When intermetallic FeCo₂Ni₂ (R3m, No. 160) (+1.5% equibiaxial strain in (0001), other strain components zero) is calculated with PBEsol, the calculated bandgap energy is 0.00 eV. We ran evGW0@r²SCAN on intermetallic CrAl (Fd3̄m, No. 227) (biaxial ε∥ = -1.5%, (110) plane) and found that its calculated bandgap energy is 1.05 eV.